Simulation summary

At the HSE06 + spin-orbit coupling level, As1 Se3 Te1 in P21/m shows an undoped Seebeck coefficient α at 300 K (scattering rate ∝ DOS) of -1 uV/K, an undoped Seebeck coefficient α at 600 K (scattering rate ∝ DOS) of 2 uV/K and an undoped Seebeck coefficient α at 900 K (scattering rate ∝ DOS) of 6 uV/K.
According to r2SCAN+rVV10, Cs2 Pb1 Pu1 Se4 in P2/m has a mean Bader charge on cesium atoms of 0.77 e, a mean Bader charge on lead atoms of 0.96 e, a mean Bader charge on plutonium atoms of 1.83 e and a mean Bader charge on selenium atoms of -1.08 e.